{"formula": "fluorinated monoclinic HfO2(-111), with 18.3 F per nm²", "case": "recoil ejection of HfF from the surface, kick along the outward normal to the group HfF as a whole with ligands that it shared with its neighbours, which has 4 Hf-O, 3 Hf-F and 1 F-Hf bonds to the surface and whose Hf lies 2.72 Å below the highest atom, 1.31 nm² cell at 0 K, one trajectory after a recoil of 22.25 eV, the departing fragment being the kicked atoms with any ligands that hung on them, less any that have broken away", "xc": "r²SCAN molecular dynamics", "remark": "may be off, as the trajectory didn't conserve energy well", "E_kin,n of the outgoing fragment at 247.39 fs [eV]": 2.88, "E_kin,n of the outgoing fragment at 285.38 fs [eV]": 1.64, "E_kin,n of the outgoing fragment at 327 fs [eV]": 1.86, "E_kin,n of the outgoing fragment at 367.49 fs [eV]": 1.56}